## P21/c monoclinic phase of HfO$_2$ with Al dopants on 6.25% of cation sites and Nb co-dopants on 6.25%, in-plane lattice fixed to the polar phase's (001) plane at +2% biaxial strain, most stable orientation of this phase, one Hf$_{28}$Al$_2$Nb$_2$O$_{64}$ special quasirandom structure
LDA results
remark: not checked against measurements
shortest cell edge in the pseudocubic setting: 5.034 Å
intermediate edge length of the pseudocubic cell: 5.040 Å
longest pseudocubic axis: 5.282 Å

## C-type yttrium oxide, C$_\text{i}$ diffusion, path: the lowest for long-range travel, charge +4
HSE06 results
remark: not checked against measurements
activation energy for migration: 2.09 eV